Calculated properties

[scalar-relativistic r²SCAN] argon–potassium neutral-atom pair in isolation, lowest electronic state found, relative to the separate atoms (remark: not checked against measurements): interaction energy (1.6 Å apart) = 14.63 eV, interaction energy (1.8 Å apart) = 7.607 eV, interaction energy (2 Å apart) = 3.834 eV, interaction energy (2.2 Å apart) = 1.893 eV, interaction energy (2.4 Å apart) = 0.928 eV, interaction energy (2.6 Å apart) = 0.459 eV
[scalar-relativistic Hartree-Fock] helium–cadmium neutral-atom pair in isolation, lowest electronic state found, relative to the separate atoms (remark: not checked against measurements): interaction energy (1.3 Å apart) = 7.292 eV, interaction energy (1.4 Å apart) = 5.203 eV, interaction energy (1.5 Å apart) = 3.801 eV, interaction energy (1.6 Å apart) = 2.838 eV, interaction energy (1.8 Å apart) = 1.666 eV, interaction energy (2 Å apart) = 1.023 eV